Simulation summary

α-cristobalite SiO2(101) slab bearing 4.9 single silanols (≡Si-OH) per square nanometer of surface, band of the O-H stretch of hydrogen-bonded OH bonded to Si (one mode per cell) at the reacting site after the step O-HfCl3* + O → O-HfOCl2* + Cl (earlier: HfCl4 binds at O-H and loses Cl as HCl), simulation cell of 1.6 nm² | r2SCAN+rVV10 (remark: such values missed their lab check in r2SCAN+rVV10; the product may have lower forms; rough for a hydrogen-bonded group) | anharmonic wavenumber (Morse estimate) 3102 cm-1